{"compound": "Sn", "space_group": "No. 141", "system": "tI4 white-tin structure, shear on (010) along [001], others relaxed", "method": "DFT-r2SCAN", "shortest Sn–Sn bond length at peak stress among bonds present in the unstrained crystal [angstrom]": 3.04, "maximum Sn-Sn distance at maximum stress among pairs that are neighbors at zero strain [angstrom]": 3.19}